DFT results

crystal  space group  measured  method  AMSET-calculated electron mobility μe at 300 K [cm2/V·s]  AMSET power factor at 300 K and optimal electron doping [μW/(cm K²)]  AMSET-predicted Seebeck coefficient α at 300 K for 10¹⁹ cm⁻³ electron doping [μV/K]  maximum n-type thermoelectric figure of merit at 300 K for an assumed κL  AMSET-calculated n-type mobility at 300 K along the axis with the second-highest mobility [cm2/V·s]  Fröhlich scattering rate for electrons in the pristine material at 300 K [per ps]
Cd4ZnTe5  R3m  Cd0.8Zn0.2Te (alloy, F-43m): electron mobility = 1350 cm²/(V s) (single crystal, 298 K, drift mobility, undoped, high-pressure Bridgman, time of flight)  AMSET without the carriers' screening of phonons (r2SCAN's bands fitted to HSE06's, with spin-orbit coupling)  538  3.3  -80  0.09  576  26.7